gas-phase abstraction Ru(CH2CHCHCH2)(PhEt) + F → Ru(cyclo[C(CHCH₃)CHCHCHCHCH])(CH₂CHCHCH₂) + HF, PhEt: ethylbenzene by transition-state theory with Eckart tunneling on PBE0-D3(BJ)//ωB97X-D3(BJ) (remark: not checked against measurements; in ωB97M-V at 300 °C it's limited by collisions, so only an upper bound; overstated, as the saddle lies below the reactants) → log10 rate constant (cm3 molecule-1 s-1, 100 °C, high-P limit) -9.3, log10 rate constant (cm3 molecule-1 s-1, 200 °C, high-P limit) -9.2, log10 rate constant (cm3 molecule-1 s-1, 300 °C, high-P limit) -9.2, log10 rate constant (cm3 molecule-1 s-1, 400 °C, high-P limit) -9.2
the gas-phase abstraction Al(C2H5)3 + O → Al(CH3CH)(C2H5)2 + OH by transition-state theory with Eckart tunneling on PW6B95-D3(BJ)//ωB97X-D3(BJ) (remark: in ωB97M-V at 300 °C it's limited by collisions, so only an upper bound; overstated, as the saddle lies below the reactants; the pair may be trapped as a complex) → log10 rate constant (cm3 molecule-1 s-1, 100 °C, high-P limit) -9.2, log10 rate constant (cm3 molecule-1 s-1, 200 °C, high-P limit) -9.2, log10 rate constant (cm3 molecule-1 s-1, 300 °C, high-P limit) -9.1, log10 rate constant (cm3 molecule-1 s-1, 400 °C, high-P limit) -9.1
TaH₃(CH₃O)₂ + SiH₄ → TaH₄(CH₃O) + SiH₃OCH₃ (gas-phase ligand exchange) by transition-state theory with Eckart tunneling on PBE0-D3(BJ)//ωB97X-D3(BJ) (remark: not checked against measurements; in ωB97M-V at 300 °C it's limited by the products' separation, so only an upper bound) → log10 rate constant (cm3 molecule-1 s-1, 100 °C, high-P limit) -25.8, log10 rate constant (cm3 molecule-1 s-1, 200 °C, high-P limit) -21.9, log10 rate constant (cm3 molecule-1 s-1, 300 °C, high-P limit) -19.4, log10 rate constant (cm3 molecule-1 s-1, 400 °C, high-P limit) -17.9
protonolysis reaction Pt(CH₂CHCH₂)₂(g) + HI(g) → Pt(CH₂CHCH₂)I(g) + CH₃CHCH₂(g) by transition-state theory with Eckart tunneling on r2SCAN-D4//ωB97X-D3(BJ) (remark: the same calculation in ωB97M-V missed its lab check on rates) → log10 rate constant (cm3 molecule-1 s-1, 100 °C, high-P limit) -15.3, log10 rate constant (cm3 molecule-1 s-1, 200 °C, high-P limit) -14.8, log10 rate constant (cm3 molecule-1 s-1, 300 °C, high-P limit) -14.5, log10 rate constant (cm3 molecule-1 s-1, 400 °C, high-P limit) -14.3
addition reaction MoO₂Cl₂ + GeH₄ → Mo(GeH₃O)(OH)Cl₂ in the gas phase by transition-state theory with Eckart tunneling on ωB97M-V//ωB97X-D3(BJ) (remark: not checked against measurements; needs a change of spin, so may be far slower; may be far slower at low pressure; a path in another spin may be far faster) → base-10 logarithm of the bimolecular rate constant in cm³ molecule⁻¹ s⁻¹ for the singlet path at 100 °C in the high-pressure limit -38.5, base-10 logarithm of the bimolecular rate constant in cm³ molecule⁻¹ s⁻¹ for the singlet path at 200 °C in the high-pressure limit -33.2, base-10 logarithm of the bimolecular rate constant in cm³ molecule⁻¹ s⁻¹ for the singlet path at 300 °C in the high-pressure limit -29.7, base-10 logarithm of the bimolecular rate constant in cm³ molecule⁻¹ s⁻¹ for the singlet path at 400 °C in the high-pressure limit -27.3
the gas-phase abstraction Sc(N(CH3)2)3 + H → Sc(CH3NCH2)(N(CH3)2)2 + H2 by transition-state theory with Eckart tunneling on ωB97M-V//ωB97X-D3(BJ) (remark: not checked against measurements; in ωB97M-V at 300 °C it's limited by collisions, so only an upper bound; overstated, as the saddle lies below the reactants) → log10 rate constant (cm3 molecule-1 s-1, 100 °C, high-P limit) -8.7, log10 rate constant (cm3 molecule-1 s-1, 200 °C, high-P limit) -8.7, log10 rate constant (cm3 molecule-1 s-1, 300 °C, high-P limit) -8.8, log10 rate constant (cm3 molecule-1 s-1, 400 °C, high-P limit) -8.9
the gas-phase protolysis TaCl4F + HF → TaCl3F2 + HCl by transition-state theory with Eckart tunneling on r2SCAN-D4//ωB97X-D3(BJ) (remark: the same calculation in ωB97M-V missed its lab check on rates; overstated, as the saddle lies below the reactants) → log10 rate constant (cm3 molecule-1 s-1, 100 °C, high-P limit) -10.6, log10 rate constant (cm3 molecule-1 s-1, 200 °C, high-P limit) -11.0, log10 rate constant (cm3 molecule-1 s-1, 300 °C, high-P limit) -11.3, log10 rate constant (cm3 molecule-1 s-1, 400 °C, high-P limit) -11.4
protonolysis reaction Si(CH₃)(OH)₃(g) + H₂O(g) → Si(OH)₄(g) + CH₄(g) by transition-state theory with Eckart tunneling on PBE0-D3(BJ)//ωB97X-D3(BJ) (remark: the same calculation in ωB97M-V missed its lab check on rates) → log10 rate constant (cm3 molecule-1 s-1, 100 °C, high-P limit) -35.7, log10 rate constant (cm3 molecule-1 s-1, 200 °C, high-P limit) -31.4, log10 rate constant (cm3 molecule-1 s-1, 300 °C, high-P limit) -28.6, log10 rate constant (cm3 molecule-1 s-1, 400 °C, high-P limit) -26.5
the gas-phase ligand exchange RhF6 + Ga(CH3)3 → Rh(CH3)F5 + Ga(CH3)2F by transition-state theory with Eckart tunneling on ωB97M-V//ωB97X-D3(BJ) (remark: not checked against measurements; in ωB97M-V at 300 °C it's limited by collisions, so only an upper bound; one step's saddle wasn't found in DFT; overstated, as the saddle lies below the reactants; the pair may be trapped as a complex) → log10 rate constant (cm3 molecule-1 s-1, 100 °C, high-P limit) -9.6, log10 rate constant (cm3 molecule-1 s-1, 200 °C, high-P limit) -9.5, log10 rate constant (cm3 molecule-1 s-1, 300 °C, high-P limit) -9.5, log10 rate constant (cm3 molecule-1 s-1, 400 °C, high-P limit) -9.5
gas-phase ligand exchange Ti(CH3)Cl3 + Al(N(CH3)2)3 → Ti(N(CH3)2)Cl3 + Al(N(CH3)2)2(CH3) by transition-state theory with Eckart tunneling on PW6B95-D3(BJ)//ωB97X-D3(BJ) (remark: not checked against measurements; overstated, as the saddle lies below the reactants; the pair may be trapped as a complex) → log10 rate constant (cm3 molecule-1 s-1, 100 °C, high-P limit) -14.3, log10 rate constant (cm3 molecule-1 s-1, 200 °C, high-P limit) -14.9, log10 rate constant (cm3 molecule-1 s-1, 300 °C, high-P limit) -15.3, log10 rate constant (cm3 molecule-1 s-1, 400 °C, high-P limit) -15.5
the gas-phase ligand exchange BBr3 + SiH2I2 → BBr2I + SiH2BrI by transition-state theory with Eckart tunneling on PW6B95-D3(BJ)//ωB97X-D3(BJ) (remark: not checked against measurements) → log10 rate constant (cm3 molecule-1 s-1, 100 °C, high-P limit) -29.9, log10 rate constant (cm3 molecule-1 s-1, 200 °C, high-P limit) -26.8, log10 rate constant (cm3 molecule-1 s-1, 300 °C, high-P limit) -24.8, log10 rate constant (cm3 molecule-1 s-1, 400 °C, high-P limit) -23.3
gas-phase reaction Mo(CO)5 + SiH(OSiH3)3 → MoH(Si(OSiH3)3)(CO)5, second reactant: a molecular model of a hydride; surface modeled: silica by transition-state theory with Eckart tunneling on r2SCAN-D4//ωB97X-D3(BJ) (remark: not checked against measurements; in ωB97M-V at 300 °C it's limited by collisions, so only an upper bound; a lower saddle may exist; part of the path wasn't followed, so the barrier may be higher; overstated, as the saddle lies below the reactants) → log10 rate constant (cm3 molecule-1 s-1, 100 °C, high-P limit) -9.7, log10 rate constant (cm3 molecule-1 s-1, 200 °C, high-P limit) -9.6, log10 rate constant (cm3 molecule-1 s-1, 300 °C, high-P limit) -9.8, log10 rate constant (cm3 molecule-1 s-1, 400 °C, high-P limit) -10.3